Calculated properties

Crystal; Space group; Case; Method; Remark; Result
gas-phase bond fission of COCl2 yielding ClCO + Cl; -; -; B2GP-PLYP-D3(BJ)//ωB97X-D3(BJ); not checked against measurements; D_0 3.17 eV
La7 Ni16; No. 121; r2SCAN lattice parameters and atomic positions; HSE06; -; "resistivity–mean free path product for transport along a, constant-λ approximation 32.2 ×10⁻¹⁶ Ω m²; product of bulk resistivity and electron mean free path for current along c, with constant mean free path 34.5 ×10⁻¹⁶ Ω m²; resistivity × mean free path (constant MFP, based on direction-averaged conductivity) 32.9 ×10⁻¹⁶ Ω m²"